{"compound": "α-Ga2O3", "space_group": "R-3c", "system": "Sn on Ga's site", "method": "HSE06 hybrid DFT", "distance from the Sn atom to its nearest neighbour, O (charge +1) [Å]": 1.99, "displacement of the Sn atom from the lattice site (charge +1) [Å]": 0.02}